DFT results

crystal; space group; experimental value; method; remark; result
Pb3Sn2Se3Te2; #166; -; r2SCAN; doubtful: the gap is so narrow that the bands may be inverted; average electron effective mass 0.16 m0
HfSiO4; Cmmm; HfSiO4 (amorphous): band gap = 6.0 eV; r2SCAN+rVV10; -; calculated E_g 2.4 eV